Computed values

## Li2 Mg1 S6 Y3 (C2/m, monoclinic)
r²SCAN results
density: 3.460 g/cm³
mean distance to the nearest neighbour: 2.674 Å
lattice constant a: 6.665 Å
lattice constant b: 11.55 Å
lattice constant c: 6.586 Å
β of the conventional cell: 109.6 °

## Hf3WCo2Ge3 (Amm2)
HSE results
formation energy: -0.46 eV/atom

## H1 In1 S1 (Pm, monoclinic), uniaxially strained by +1% along [001]
PET-MAD-S 1.6+D3(BJ) (machine-learned potential) results
remark: doubtful
energy relative to the unstrained cell: 0.318 meV/atom
uniaxial stress, positive in tension: 0.498 GPa

## S1 Se1 Si1 (Pccm, orthorhombic)
HSE06+D3 results
calculated smallest direct gap: 3.531 eV
energy relative to the Pbcm order with 33% unlike pairs: 5.807 meV/atom

## TlSe-type InGaSe2, at p = 1 GPa
GGA-PBEsol results
volume: 23.8 Å³/atom

## Al4 Cu2 Ir1 (Cmmm, orthorhombic), at p = 3 GPa
HSE results
density of states within about 0.2 eV of the Fermi level: 0.192 states/eV per atom

## Al1 Ni6 Te2 (I4mm, tetragonal), uniaxially strained by +3% along [001]
r²SCAN results
density of states within about 0.2 eV of the Fermi level: 0.565 states/eV per atom
energy relative to the unstrained cell: 2.709 meV/atom
uniaxial stress, positive in tension: 2.203 GPa

## Cu14 Mn1 Sn1 (P4/mmm, tetragonal), in the MnNi14Sn lattice
GGA-PBEsol results
density of states within about 0.4 eV of the Fermi level: 0.369 states/eV per atom
spin polarisation near the Fermi level: -21.51 %
largest spin moment on one atom: 3.479 μB

## MgCd3Zn2S6 (P3m1), -3% biaxial strain in the (11-20) plane, other dimensions held
GGA-PBEsol results
calculated smallest direct gap: 1.469 eV

## C18H12Br4 (P-1, triclinic)
DFT-LDA results
remark: doubtful: it includes the strain energy of another functional's geometry
formation energy: 0.02 eV/atom

## C6H7NSe3 (P21/m, monoclinic)
HISS results
calculated band gap: 2.04 eV

## Cr2 Pd3 Pt5 (Pm, monoclinic), alternating spin-up and spin-down (001) planes
r2SCAN+rVV10 results
volume: 14.7 Å³/atom